{"compound": "Ge vacancy defect near the (001) Ge/Al2O3 interface", "system": "0.6 Å into the Ge from interface 1, the upper (001) face of Ge against Al2O3, at a site bonded to 2 Ge + 2 O", "method": "r2SCAN", "remark": "one site in one model; the defect moves or rebonds away from this site; includes a wider rearrangement of the stack; the carrier is trapped on other atoms nearby; its rebonding leaves an atom further out short of a bond; not converged with the cell's size; the same calculation in HSE06 missed its lab check", "effective U for charge state -2 [eV]": 0.50}
{"compound": "N_O in a-InGaZnO4 (cooling rate 270 K/ps)", "system": "at an O site originally bonded to Ga at 1.87 Å, Ga at 1.92 Å, In at 2.18 Å, Zn at 2.22 Å", "method": "HSE06 (relaxed in HSE06)", "remark": "a learned potential made the glass; not checked against measurements, and a related check on crystals missed; one site in one model; may include the glass's own relaxation; includes a lasting rearrangement of the glass", "U_eff [eV]": -0.39}
{"compound": "interstitial H near the interface of Al2O3 on Al0.25Ga0.75N(0001)", "system": "4.6 Å into the amorphous Al2O3 from interface 2, the N face, (000-1), of Al0.25Ga0.75N against Al2O3, bonded to 1 O at charge +1, bonded to 2 Al at charge -1", "method": "HISS", "remark": "one site in one model; its depth differs with its charge; the same calculation in HSE06 missed its lab check", "effective U for charge state 0 [eV]": -3.59}
{"compound": "a Ga vacancy near the interface of SiO2 on the polar faces of Al0.25Ga0.75N", "system": "3.9 Å into the Al0.25Ga0.75N from interface 2, the N face, (000-1), of Al0.25Ga0.75N against SiO2, at a site bonded to 4 N", "method": "HSE06", "remark": "one site in one model; a broken-symmetry spin state; this method missed its lab check", "effective U for charge state 0 [eV]": 0.56}
{"compound": "interstitial O near the interface of amorphous SiO2 on amorphous InGaZnO4", "system": "1.2 Å into the amorphous InGaZnO4 from interface 1, bonded to 1 In + 1 O at charge +2, bonded to 2 Ga + 1 In at charge -2", "method": "TASK", "remark": "one site in one model; the defect moves or rebonds away from this site; not converged with the cell's size; the same calculation in HSE06 missed its lab check", "effective U for charge state -1 [eV]": -0.44}
{"compound": "O interstitial defect near the Al2O3–GaN(0001) interface", "system": "0.0 Å into the GaN from interface 2, the N face, (000-1), of GaN against Al2O3, bonded to 3 Ga at charge +2, bonded to 3 Al at charge -2", "method": "r2SCAN", "remark": "one site in one model; includes a wider rearrangement of the stack; the defect moves or rebonds away from this site; not converged with the cell's size; its depth differs with its charge; the same calculation in HSE06 missed its lab check", "effective U for charge state 0 [eV]": 1.14}
{"compound": "interstitial O near the interface of SiO2 on Si0.5Ge0.5(001) strained to Si", "system": "3.7 Å into the amorphous SiO2 from interface 2, bonded to 1 O + 1 Si at charge 0, bonded to 2 Si at charge -2", "method": "HSE06", "remark": "one site in one model; not converged with the cell's size; its depth differs with its charge; this method missed its lab check", "effective U for charge state -1 [eV]": -0.01}
{"compound": "V_O near the HfO2/GaAs(110) interface", "system": "4.2 Å into the amorphous HfO2 from interface 1, the upper (110) face of GaAs against HfO2, at a site bonded to 4 Hf", "method": "r2SCAN", "remark": "one site in one model; includes a wider rearrangement of the stack; not converged with the cell's size; the same calculation in HSE06 missed its lab check", "effective U for charge state 0 [eV]": 1.10}
{"compound": "nitrogen on the oxygen site near the interface of a-Al2O3 on a-In3GaZn2O8", "system": "5.3 Å into the amorphous Al2O3 from interface 1, at a site bonded to 4 Al", "method": "TASK", "remark": "one site in one model; the same calculation in HSE06 missed its lab check", "effective U for charge state 0 [eV]": 0.99}
{"compound": "interstitial O near the interface of amorphous Al2O3 on β-Ga2O3(-201)", "system": "0.7 Å into the β-Ga2O3 from interface 1, bonded to 3 Ga at charge +1, bonded to 3 Ga at charge -2", "method": "TASK", "remark": "one site in one model; the defect moves or rebonds away from this site; not converged with the cell's size; its depth differs with its charge; the same calculation in HSE06 missed its lab check", "effective U for charge state -1 [eV]": -0.64}
{"compound": "Al vacancy near the heterointerface of Al0.25Ga0.75N grown pseudomorphically on GaN(0001)", "system": "4.2 Å into the Al0.25Ga0.75N from interface 1, the Ga face, (0001), of GaN against Al0.25Ga0.75N, at a site bonded to 4 N", "method": "HISS", "remark": "one site in one model; the same calculation in HSE06 missed its lab check", "effective U for charge state -1 [eV]": 0.54, "effective U for charge state -2 [eV]": 0.36}
{"compound": "V_As near the interface of Al2O3 with cation-terminated In0.5Ga0.5As(001)", "system": "7.9 Å into the In0.5Ga0.5As from interface 1, the upper cation-terminated (001) face of In0.5Ga0.5As against Al2O3, at a site bonded to 2 Ga + 2 In", "method": "HISS", "remark": "one site in one model; the defect moves or rebonds away from this site; not converged with the cell's size; the same calculation in HSE06 missed its lab check", "effective U for charge state -2 [eV]": -0.25}
{"compound": "interstitial H near the interface of orthorhombic Hf0.5Zr0.5O2(100) on amorphous Al2O3", "system": "5.4 Å into the amorphous Al2O3 from interface 2, bonded to 1 O at charge +1, bonded to 2 Al at charge -1", "method": "r2SCAN", "remark": "one site in one model; its depth differs with its charge; the same calculation in HSE06 missed its lab check", "effective U for charge state 0 [eV]": -3.04}
{"compound": "Ga vacancy near the SiO2/GaN(1-100) interface", "system": "0.6 Å into the GaN from interface 2, at a site bonded to 3 N + 1 O", "method": "HISS", "remark": "one site in one model; a nearby site is lower; a lower state of another sort isn't counted; includes a wider rearrangement of the stack; not converged with the cell's size; the same calculation in HSE06 missed its lab check", "effective U for charge state -1 [eV]": -0.42, "effective U for charge state -2 [eV]": -0.24}
{"compound": "near-interface H interstitial in the nitrided SiO2/4H-SiC(11-20) stack", "system": "3.7 Å into the 4H-SiC from interface 1, bonded to 1 C + 1 Si at charge +1, bonded to 3 Si at charge -1", "method": "r2SCAN", "remark": "one site in one model; the same calculation in HSE06 missed its lab check", "effective U for charge state 0 [eV]": -1.06}
{"compound": "missing O atom near the interface of amorphous La2O3 with amorphous SiO2", "system": "1.5 Å into the amorphous SiO2 from interface 2, at a site bonded to 1 La + 2 Si", "method": "HSE06", "remark": "one site in one model; includes a wider rearrangement of the stack; not converged with the cell's size; this method missed its lab check", "effective U for charge state +1 [eV]": 0.20}
{"compound": "vacant C site near the interface of Al2O3 on 4H-SiC(0001)", "system": "5.9 Å into the 4H-SiC from interface 2, the C face, (000-1), of 4H-SiC against Al2O3, at a site bonded to 4 Si", "method": "HSE06", "remark": "one site in one model; this method missed its lab check", "effective U for charge state +1 [eV]": 0.10, "effective U for charge state 0 [eV]": 1.18, "effective U for charge state -1 [eV]": -0.07}
{"compound": "interstitial O near the interface of SiO2 on Si0.75Ge0.25(110) strained to Si", "system": "0.3 Å into the Si0.75Ge0.25 from interface 1, bonded to 2 Si at charge 0, bonded to 2 Si at charge -2", "method": "HSE06", "remark": "one site in one model; its rebonding leaves an atom further out short of a bond; this method missed its lab check", "effective U for charge state -1 [eV]": -3.04}
{"compound": "V_O near the Si2N2O/Si(001) interface", "system": "0.3 Å into the amorphous Si2N2O from interface 1, at a site bonded to 2 Si", "method": "HSE06", "remark": "one site in one model; includes a wider rearrangement of the stack; the carrier is trapped on other atoms nearby; not converged with the cell's size; this method missed its lab check", "effective U for charge state +1 [eV]": -0.38}
{"compound": "N_i near the SiO2/Si3N4 interface", "system": "5.9 Å into the amorphous Si3N4 from interface 1, bonded to 3 Si at charge +1, bonded to 3 Si at charge -1", "method": "r2SCAN", "remark": "one site in one model; the defect moves or rebonds away from this site; the same calculation in HSE06 missed its lab check", "effective U for charge state 0 [eV]": 0.94}
{"compound": "near-interface hydrogen interstitial in a-Al2O3/ML-MoS2", "system": "0.4 Å into the monolayer MoS2 from interface 2, bonded to 1 O at charge +1, bonded to 1 Al at charge -1", "method": "HSE06+D3(BJ)", "remark": "one site in one model; not converged with the cell's size; its depth differs with its charge; this method missed its lab check", "effective U for charge state 0 [eV]": -2.99}
{"compound": "As vacancy near the interface of Al2O3 on As-terminated GaAs(001)", "system": "0.7 Å into the GaAs from interface 1, the upper As-terminated (001) face of GaAs against Al2O3, at a site bonded to 2 Al + 2 Ga", "method": "TASK", "remark": "one site in one model; includes a wider rearrangement of the stack; the defect moves or rebonds away from this site; the carrier is trapped on other atoms nearby; the same calculation in HSE06 missed its lab check", "effective U for charge state -1 [eV]": 1.38}
{"compound": "missing O atom near the interface of amorphous ZrO2 with amorphous Al2O3", "system": "0.0 Å into the amorphous Al2O3 from interface 1, at a site bonded to 2 Al + 1 Zr", "method": "r2SCAN", "remark": "one site in one model; not converged with the cell's size; an unsure charge correction; a lower structure may be missing; the same calculation in HSE06 missed its lab check", "effective U for charge state +1 [eV]": 0.07}
{"compound": "interstitial H near the SiO2/Si(111) interface", "system": "0.1 Å into the amorphous SiO2 from interface 1, bonded to 2 Si at charge +1, bonded to 1 Si at charge -1", "method": "TASK", "remark": "one site in one model; the same calculation in HSE06 missed its lab check", "effective U for charge state 0 [eV]": 0.04}